compound  symmetry  system  functional  remark  E_vac − E_CBM [eV]
orthorhombic SrO₄Cl₂  Ccce  two-dimensional crystal, 2 layers  r2SCAN+rVV10  -  1.62
orthorhombic ordered Rb₀.₅Li₀.₅Cl  Cmcm  (100) slab, 4.1 Å film  HSEsol  -  1.59
trigonal HfZnN₂  P3m1  (112̄0) slab, 6.5 Å film  HSE06  -  1.87
monoclinic ordered PbS₀.₆Se₀.₄  C2/m  (100) slab, 12.2 Å film  PBEsol  -  4.10
tetragonal CsO₄Br  I4₁/amd  (001) slab, 18.5 Å film  HSE06  -  2.70
SrMoNiP2  I-4m2  (100) surface, 3.9 Å film  HISS  doubtful  3.79
orthorhombic ZrCuNaTe₃  Pnma  (001) slab, 5.4 Å film  HSE06  -  3.94
trigonal Al₂InNAs₂  P3m1  (112̄0) slab, 7.7 Å film  PBEsol  -  4.44
post-perovskite MgGeO₃  Cmcm  (110) slab, 5.4 Å film  HSE06  -  3.12
In2Ga4Te5Se  -  neutral Ga-on-In antisite (next to 1 Ga, 2 Se and 1 Te) in a sheet, 36-atom cell  PBEsol  doubtful  3.66
AsS₂  -  neutral sulfur vacancy (V_S) (next to 2 As) in a sheet, 30-atom cell  HSE06  doubtful  3.53
MgBiS2Br  C2/m  (100) surface, 6.3 Å film  PBEsol  -  4.00